Computed values

When an O atom (neighbours In at 2.08 Å (which has 5 O), In at 2.12 Å (5 O), In at 2.33 Å (6 O), In at 2.34 Å (6 O)) in low-density amorphous structure of InGaZnO$_{4}$ at 5.53 grams per cubic centimetre (defect-free, quenched sample 1) is calculated with HSE06 ΔSCF on r2SCAN geometries (remark: not checked against measurements; a learned potential made the glass), the core-level O 1s binding-energy shift (relative to its element's mean in the defect-free film) is 0.05 eV.